DFT results

| Crystal | Case | Method | Remark | Change in apparent activation energy relative to the clean surface, both measured from the gas phase [eV] |
|---|---|---|---|---|
| reaction Ru(EtCp)(dmpd)* → Ru(dmpd)* + (EtCp)* on Ru(0001) precovered with 3.8 NH per nm² | 1.59 nm² cell, dmpd: 2,4-dimethylpentadienyl | r²SCAN+rVV10//rev-vdW-DF2 | the same calculation in rev-vdW-DF2 missed its lab check on clean surfaces' barriers; the saddle is mainly another motion than the bond's breaking; the clean surface's value is doubtful | 0.91 |
| MoOCl4* → MoOCl3* + Cl* on Mo(110) already carrying 10.7 × 10¹⁴ NH/cm² | slab cell with a surface area of 1.12 nm² | RPBE//rev-vdW-DF2 | the layer rearranges into a higher form than its reference, and a lower one may exist; the clean surface's value is doubtful | 3.13 |
| reaction Ir(acac)3* → Ir(CH3C(O)CC(CH3)O)(acac)2* + H* on Ir(111) precovered with 15.5 Si per nm² | 1.61 nm² cell, acac: acetylacetonate | optB88-vdW//rev-vdW-DF2 | the same calculation in rev-vdW-DF2 missed its lab check on clean surfaces' barriers; it binds differently on the clean surface; the clean surface's cell may differ in width | 1.38 |
| the reaction SiH4* → SiH3* + H* on Ni/Si-terminated NiSi(111) precovered with 1.9 (Cp) per nm² | 1.54 nm² cell | RPBE//rev-vdW-DF2 | the surface itself rearranges; the clean surface's cell may differ in width; the clean surface's value is doubtful; it binds differently on the clean surface | -0.18 |
| formation of 2 H* from surface-bound H2 on the (111) facet of Rh with 1.3 Cp rings per nm² already adsorbed | slab cell with a surface area of 1.57 nm² | optB88-vdW//rev-vdW-DF2 | the same calculation in rev-vdW-DF2 missed its lab check on clean surfaces' barriers; the clean surface's cell may differ in width | 0.04 |
| the reaction (CH3)3CN* → CH3C(CH2)(CH3)N* + H* on Si-terminated tetragonal MoSi2(112) precovered with 16.9 Si per nm² | 1.24 nm² cell | r²SCAN+rVV10//rev-vdW-DF2 | the same calculation in rev-vdW-DF2 missed its lab check on clean surfaces' barriers; the layer has a lower arrangement that the search missed; the surface itself rearranges; counts from the reactant's rearranged layer | -0.13 |